Simulation summary

thortveitite-type yttrium disilicate, +3.38% shear, axes [010] and [100] by GGA-PBEsol (remark: doubtful: it includes the strain energy of another functional's geometry) => energy relative to the unstrained structure 2.399 meV per atom
VSe2 [P-3m1] by HSE (remark: not the ground state; doubtful) => magnetic moment 0.4 μB/atom